r2SCAN with spin–orbit coupling run on neodymium gold germanide NdAuGe in No. 186, free carriers (electrons) (remark: The undoped crystal's own electrons and holes change the coefficient by 10 μV/K or more up to 10²¹ per cm³ at 300 K, up to 10²¹ at 600 K and up to 10²¹ at 900 K, and the second set's often at heavier doping and lower temperature too. Those values hang on the overlap, and on giving electrons and holes the same relaxation time. r2SCAN can close a real gap) finished: (PF/τ)_max (300 K) = 1.5 ×10¹⁰ W/(m K² s), (PF/τ)_max (600 K) = 5.1 ×10¹⁰ W/(m K² s), (PF/τ)_max (900 K) = 7.4 ×10¹⁰ W/(m K² s)